| Compound | Space group | Method | Result |
|---|---|---|---|
| Ta$_{2}$Te | C2/m, #12 | r2SCAN | 11 component of the elastic stiffness tensor in Voigt notation 199 GPa; 12 component of the elastic stiffness tensor in Voigt notation 70.8 GPa; 13 component of the elastic stiffness tensor in Voigt notation 67.8 GPa; 22 component of the elastic stiffness tensor in Voigt notation 183 GPa; 23 component of the elastic stiffness tensor in Voigt notation 78.3 GPa; 33 component of the elastic stiffness tensor in Voigt notation 223 GPa |
| GaVO4 | C2/m | r2SCAN | 46 component of the elastic stiffness tensor in Voigt notation -0.8 GPa |